Simulation summary

gaseous hydridodimethylaluminium (AlHMe2), Al atom (bonded to H and 2 C), isolated molecule by HSE06 ΔSCF on r2SCAN+rVV10 geometries (remark: its lab check passed, but lacked some of these elements) => ΔBE(Al 2p3/2) vs. gas-phase AlCl3 (reference Al bonded to 3 Cl) -2.88 eV
Al2O3 (amorphous, 7.2 surface F per nm²), surface Al atom (bonded to 2 F and 2 O, and to Cl of the adsorbate; 0.1 Å below the adsorbate-free surface's top heavy atom) beside intact adsorbed BCl3, coverage 0.90 per nm² by HSE06 ΔSCF on r2SCAN+rVV10 geometries (remark: its lab check passed, but had no case like this; one small patch, and a learned potential made the glass; the surface is metastable, as it has a lower form; partly dissociated, with a bond stretched by over 18%; at best metastable, as a reacted form is lower; a bond of the surface opens) => Al 2p3/2 binding energy shift relative to the substrate peak 0.15 eV
amorphous SiO2 after drying, with 1.4 free OH/nm² and exposed, strained Si centers, Al atom (in CH3AlCl; bonded to C and Cl, and to O of the surface) of reacted AlMe2Cl (split into CH3AlCl (on O) and CH3 (on Si)), coverage 0.69 per nm² by r2SCAN ΔSCF on r2SCAN+rVV10 geometries (remark: not checked against measurements; one small patch, and a learned potential made the glass; the surface is metastable, as it has a lower form; other products may be lower) => Al 2p3/2 binding energy shift relative to Al bonded to 2 C and Cl in gas-phase AlMe2Cl 0.44 eV, initial-state part of the Al 2p3/2 shift (relative to Al bonded to 2 C and Cl in gaseous AlMe2Cl) 1.11 eV, final-state (screening) part of the Al 2p3/2 shift (relative to Al bonded to 2 C and Cl in gaseous AlMe2Cl) -0.67 eV
bare NiAl (110) substrate, surface Al atom (bonded to 6 Ni and 2 Al, and to N of the adsorbate; 0.2 Å above the adsorbate-free surface's top heavy atom) beside intact adsorbed aniline, coverage 1.08 per nm² by PBEsol ΔSCF on r2SCAN+rVV10 geometries (remark: its lab check passed, but had no case like this) => Al 2p3/2 binding energy shift relative to the substrate peak 0.30 eV
AlN(0001) surface with three F atoms per four surface Al atoms, surface Al atom (bonded to 3 N, and to Cl of the adsorbate; 1.8 Å below the adsorbate-free surface's top heavy atom) beside reacted AlCl3 (split into AlCl2 (on Al and F) and Cl (on Al)), coverage 1.00 per nm² by r2SCAN ΔSCF on r2SCAN+rVV10 geometries (remark: its lab check passed, but had no case like this; the slab has an unscreened polarization field; the slab's own field lowers the top's lines by roughly 0.55 eV against the substrate's; other products may be lower) => Al 2p3/2 binding energy shift relative to the substrate peak 0.34 eV, Al 2p3/2 XPS shift due to initial-state effects, measured from the substrate's own peak 0.23 eV
bare RuAl (110) substrate, Al atom (in CH3AlCl; bonded to C and Cl, and to 2 Ru of the surface) of reacted AlMeCl2 (split into CH3AlCl (on Ru) and Cl (on Al and Ru)), coverage 1.00 per nm² by r2SCAN ΔSCF on r2SCAN+rVV10 geometries (remark: its lab check passed, but had no case like this; other products may be lower) => Al 2p3/2 binding energy shift relative to the substrate peak 1.23 eV, Al 2p3/2 XPS shift due to initial-state effects, measured from the substrate's own peak 1.03 eV, final-state contribution to the Al 2p3/2 core-level shift relative to the substrate peak 0.20 eV
Ru(0001) with 1 ML of H in fcc sites, Al atom (bonded to 3 Cl, and to Ru of the surface) of intact adsorbed AlCl3, coverage 0.99 per nm² by PBEsol ΔSCF on r2SCAN+rVV10 geometries (remark: not checked against measurements) => shift in Al 2p3/2 core ionisation energy (binding energy plus adsorbate-free surface work function) relative to aluminum attached to 3 Cl in AlCl3 gas -3.88 eV
H/Si0.5Ge0.5(100)-(2×1) with two H per dimer, one on each atom, Al atom (in C2H6Al; bonded to 2 C, and to Ge of the surface) of reacted AlMe3 (split into C2H6Al (on Ge) and CH3 (on Si)), coverage 0.82 per nm² by r2SCAN ΔSCF on r2SCAN+rVV10 geometries (remark: not checked against measurements; one random arrangement of the alloy; other products may be lower) => Al 2p3/2 binding energy shift relative to Al bonded to 3 C in gas-phase trimethylaluminum -1.69 eV, initial-state part of the Al 2p3/2 shift (relative to Al bonded to 3 C in gaseous AlMe3) 0.66 eV, final-state (screening) part of the Al 2p3/2 shift (relative to Al bonded to 3 C in gaseous AlMe3) -2.35 eV
Mo(110), with half a layer of O in threefold hollows (2×1), Al atom (in C4H10Al; bonded to 2 C, and to 2 O of the surface) of reacted AlEt3 (split into C4H10Al (on O) and C2H5 (on Mo)), coverage 0.89 per nm² by PBEsol ΔSCF on r2SCAN+rVV10 geometries (remark: not checked against measurements; other products may be lower) => core-level Al 2p3/2 binding-energy shift (relative to Al bonded to 3 C in gaseous AlEt3, after adding the adsorbate-free surface's work function) -0.76 eV
Si(100)-(2×1), with one H on each dimer atom, Al atom (in C4H10Al; bonded to 2 C, and to Si of the surface) of the adsorbed product of the step Si-H* + AlEt3 → Si-AlEt2* + C2H6, coverage 0.85 per nm² by PBEsol ΔSCF on r2SCAN+rVV10 geometries (remark: not checked against measurements; the product may have lower forms) => Al 2p3/2 core-level shift (CLS) referenced to Al with 3 bonded C neighbors in the isolated AlEt3 molecule -1.06 eV
gaseous chlorodiethylaluminium (AlEt2Cl), Al atom (bonded to 2 C and Cl), isolated molecule by RPBE ΔSCF on r2SCAN+rVV10 geometries (remark: its lab check passed, but lacked some of these elements) => ΔBE(Al 2p3/2) vs. gas-phase AlCl3 (reference Al bonded to 3 Cl) -2.40 eV